Simulation summary

compound	symmetry	method	result
Zn2ZrO4	Imma	r²SCAN	density 5.730 g/cm³; mean distance to the nearest neighbour 2.028 Å; lattice constant a 5.995 Å; lattice constant b 6.329 Å; lattice constant c 8.737 Å; mean distance from the Zn site to its first shell of neighbours 2.083 Å
orthorhombic CuAgGa4As2S4	C222	HSE	density 4.745 g/cm³; mean distance to the nearest neighbour 2.370 Å; lattice constant a 5.492 Å; lattice constant b 16.90 Å; lattice constant c 5.493 Å; mean distance from Cu to its 4 nearest neighbours 2.351 Å